DFT results

DFT (r2SCAN) predicts that V_O defect in the interface region of a-La2O3 on a-SiO2 (4-coordinated site (all La) in amorphous La2O3, 4.9 Å away from interface 2) (remark: one site in one model; shallow levels aren't counted; the defect moves or rebonds away from this site; a lower structure may be missing) has a stable charge with the Fermi level at the VBM of amorphous La2O3 of 2 e and a stable charge with the Fermi level at the CBM of amorphous La2O3 of 0.00 e.